{"compound": "Ge2H6Zn", "space_group": "#14", "method": "DFT (LDA)", "mh* (harmonic average over directions) [m_0]": 1.022}
{"compound": "ordered Mg0.75Zn0.25O", "space_group": "#65", "method": "hybrid DFT (HSE06)", "bulk modulus K [GPa]": 172}
{"compound": "C6H6N4O2", "space_group": "#2", "system": "under 4 GPa", "method": "DD-r2SCANH", "calculated band gap Eg [eV]": 5.3}
{"compound": "Fe5Co2Ni", "space_group": "I4/mmm", "system": "-1% biaxial strain in the (001) plane", "method": "DFT (r2SCAN)", "N(E) within ~0.2 eV of EF [states/eV per atom]": 0.577, "spin polarisation in the vicinity of the Fermi level [%]": -55.83, "largest atomic spin magnetic moment [Bohr magnetons]": 2.980, "ΔE vs. the undeformed cell [meV per atom]": 1.867, "half-trace of the in-plane stress tensor (compression negative) [GPa]": -2.714}
{"compound": "AlBiSe", "space_group": "Pnma", "system": "on the lattice of AlBiTe", "method": "GW (G₀W₀@HSE06)", "calculated lowest direct band-gap energy E_dir [eV]": 1.992, "median optical transition energy E_med [eV]": 4.591}
{"compound": "Ga7AlTe3Se5", "space_group": "P3m1", "method": "r2SCAN+D3(BJ)", "formation energy per atom [eV atom⁻¹]": -0.6}
{"compound": "Ca2ZrPbO6", "space_group": "P21/c", "method": "DFT (r2SCAN)", "V/N [A^3/atom]": 13}
{"compound": "PtGe6S2Se5", "space_group": "#12", "method": "DFT (PBEsol)", "cell parameter a [Å]": 12.97, "lattice constant b [Å]": 3.815, "unit cell dimension c [Å]": 11.85, "ρ [g cm⁻³]": 6.258, "average distance from each atom to its closest neighbor [Å]": 2.556, "lattice angle β of the conventional cell [°]": 99.48}